DFT results

polar orthorhombic (Pca21) HfO2 with Y on 12.5% of the cation sites and Mo on 6.25% of the cation sites, stress-free, one quasi-random Hf26Y4Mo2O64 cell, uniform polarization reversal with oxygen crossing the cation planes, through Pbcm
functional: r²SCAN+rVV10
average anion displacement relative to the cations: 0.737 Å
effective charge per anion over the polarization reversal path: -2.05 e

polar orthorhombic HfO₂ (space group Pca2_1) with 9.38% of the cations replaced by Y and 9.38% by V, zero external stress, one special quasi-random Hf₂₆Y₃V₃O₆₄ cell, domain-wall-free switching with interchange of the spacer and polar layers
functional: r²SCAN+rVV10
average anion displacement relative to the cations: 0.471 Å
effective charge per anion over the polarization reversal path: -1.97 e

ZrO₂ in the polar orthorhombic Pca2_1 phase, (101) orientation, 0% biaxial strain, uniform P reversal, SA pathway (O across the cation planes) via Pbcm
functional: r²SCAN+rVV10
average anion displacement relative to the cations: 0.694 Å
effective charge per anion over the polarization reversal path: -2.02 e

Hf₀.₅Zr₀.₅O₂ (polar orthorhombic Pca2₁) doped with Er on 6.25% of the cation sublattice and charge-balanced by vacancies on 1.56% of O sites, (001) thin film, in-plane biaxial strain -2%, one Hf₁₅Zr₁₅Er₂O₆₃ quasirandom supercell, homogeneous ferroelectric switching along the Pbcm path in which O²⁻ penetrates the cation planes
functional: r²SCAN+rVV10
average anion displacement relative to the cations: 0.698 Å
effective charge per anion over the polarization reversal path: -1.97 e

(Be, Sn)-codoped w-AlN with Be on 4.17% and Sn on 4.17% of cation sites, fully relaxed, one Al₄₄Be₂Sn₂N₄₈ SQS, uniform switching through the layered hexagonal (P6_3/mmc) structure
functional: r²SCAN+rVV10
average anion displacement relative to the cations: 1.183 Å
effective charge per anion over the polarization reversal path: -2.97 e

ZrO₂:Ce (Pca2₁, Ce on 12.5% of cation sites), film orientation (111), biaxial strain 0%, one Zr₂₈Ce₄O₆₄ SQS, switching path: uniform, via tetragonal
functional: r²SCAN+rVV10
average anion displacement relative to the cations: 0.531 Å
effective charge per anion over the polarization reversal path: -1.95 e

polar orthorhombic (Pca21) ZrO2 with Nd on 6.25% of the cation sites and compensating vacancies on 1.56% of the O sites, (111) film at 0% biaxial strain, one quasi-random Zr30Nd2O63 cell, uniform polarization reversal through the tetragonal structure
functional: r²SCAN+rVV10
average anion displacement relative to the cations: 0.522 Å
effective charge per anion over the polarization reversal path: -1.97 e

polar orthorhombic (Pca21) ZrO₂ with N on 3.12% of the anion sites and compensating vacancies on 1.56% of the O sites, film normal (001), 0% biaxial strain, Zr₃₂O₆₁N₂ supercell, collective polarization reversal by polar-spacer layer role swap
functional: r²SCAN+rVV10
average anion displacement relative to the cations: 0.546 Å
effective charge per anion over the polarization reversal path: -2.00 e

Hf₀.₅Zr₀.₅O₂ (polar orthorhombic Pca2₁) doped with Ho on 6.25% of the cation sublattice and charge-balanced by vacancies on 1.56% of O sites, zero external stress, one special quasi-random Hf₁₅Zr₁₅Ho₂O₆₃ cell, domain-wall-free switching with interchange of the spacer and polar layers
functional: r²SCAN+rVV10
average anion displacement relative to the cations: 0.535 Å
effective charge per anion over the polarization reversal path: -1.96 e

wurtzite AlN with Ca on 16.7% of the cation sites and Ti on 16.7% of the cation sites, (0001) film at +2% biaxial strain, one quasi-random Al32Ca8Ti8N48 cell, uniform polarization reversal through the layered hexagonal structure
functional: r²SCAN+rVV10
average anion displacement relative to the cations: 1.030 Å
effective charge per anion over the polarization reversal path: -3.13 e

ZrO₂:Ti (Pca2₁, Ti on 12.5% of cation sites), film orientation (111), biaxial strain +2%, one Zr₂₈Ti₄O₆₄ SQS, switching path: uniform, via tetragonal
functional: r²SCAN+rVV10
remark: the polar phase is strongly distorted
average anion displacement relative to the cations: 0.435 Å
effective charge per anion over the polarization reversal path: -1.94 e

HfO₂:Sn (Pca2₁, Sn on 6.25% of cation sites), (001) thin film, in-plane biaxial strain 0%, one Hf₃₀Sn₂O₆₄ quasirandom supercell, homogeneous ferroelectric switching along the Pbcm path in which O²⁻ penetrates the cation planes
functional: r²SCAN+rVV10
average anion displacement relative to the cations: 0.701 Å
effective charge per anion over the polarization reversal path: -2.05 e